Calculated properties

RbCu3OSe [P3m1, no. 156] by DFT-HSE06 → frequency of the lowest Γ-point optical mode (negative values denote imaginary frequencies) 46.22 cm-1
CaCd2ZnS4 [R3m, no. 160], on the lattice of CaCd2ZnSe4 by DFT-PBEsol → frequency of the lowest Γ-point optical mode (negative values denote imaginary frequencies) 35.60 cm-1
Nb2CrMn [Fm-3m, no. 225] by PET-OMat-S (machine-learned potential) → frequency of the lowest Γ-point optical mode (negative values denote imaginary frequencies) 228.7 cm-1
CaPd7 [Fm-3m, no. 225] by GFN1-xTB (tight binding) → frequency of the lowest Γ-point optical mode (negative values denote imaginary frequencies) 99.44 cm-1
HfPtPdCu [I-4m2, no. 119], +2.4% biaxial strain in the (001) plane by DFT-HSE06 → frequency of the lowest Γ-point optical mode (negative values denote imaginary frequencies) 119.0 cm-1
Cs2Ti2O5 [C2/m, no. 12] by DFT-PBEsol → frequency of the lowest Γ-point optical mode (negative values denote imaginary frequencies) 46.59 cm-1, mean high-frequency relative permittivity 3.901, orientationally averaged refractive index in the long-wavelength limit 1.975
Cs2HgSiSe4 [I-42m] by DFT-r2SCAN → frequency of the lowest Γ-point optical mode (negative values denote imaginary frequencies) 32.02 cm-1
ordered In0.625Al0.375P [R3m, no. 160] by DFT-PBEsol → frequency of the lowest Γ-point optical mode (negative values denote imaginary frequencies) 30.85 cm-1
NbVFe [Imma, no. 74], on the lattice of NbMnFe by DFT-HSE06 → frequency of the lowest Γ-point optical mode (negative values denote imaginary frequencies) 109.6 cm-1
ordered Mg0.4Cd0.4Hg0.2Te [R3m, no. 160], -2.4% biaxial strain in the (0001) plane by PET-OMat-S (machine-learned potential) → frequency of the lowest Γ-point optical mode (negative values denote imaginary frequencies) 17.71 cm-1
MgSnO3 [P21/m], +3% biaxial strain in the (001) plane, other dimensions held by MACE-MPA-0+D3(BJ) (machine-learned potential) → frequency of the lowest Γ-point optical mode (negative values denote imaginary frequencies) 91.77 cm-1
HgCu4 [I4/m, no. 87], -2% uniaxial strain along [110] by DFT-PBEsol → frequency of the lowest Γ-point optical mode (negative values denote imaginary frequencies) 108.3 cm-1
Au2ZnGeTe4 [I-42m] by DFT-r2SCAN → frequency of the lowest Γ-point optical mode (negative values denote imaginary frequencies) 20.73 cm-1
In2Ga3As4Sb [R3m], +1% biaxial strain in the (0001) plane by DFT-PBEsol → frequency of the lowest Γ-point optical mode (negative values denote imaginary frequencies) 28.52 cm-1
LaSc2Ga3 [P4/mmm, no. 123] by vdW-DF-cx → frequency of the lowest Γ-point optical mode (negative values denote imaginary frequencies) 77.56 cm-1
ZrNiCuAl [P-6m2, no. 187] by EAM (force field) → frequency of the lowest Γ-point optical mode (negative values denote imaginary frequencies) 88.95 cm-1